compound  method  remark  result
GaS on WSeTe  r2SCAN+rVV10 with HSE06 band edges  this method failed a lab check: barrier for holes  valence band offset E_v(WSeTe) − E_v(GaS) 2.155 eV
SnS2 on SnSe  r2SCAN+rVV10 with HSE06 band edges  unreliable, as it has next to no gap; this method failed a lab check: barrier for holes  valence band offset E_v(SnSe) − E_v(SnS2) 2.026 eV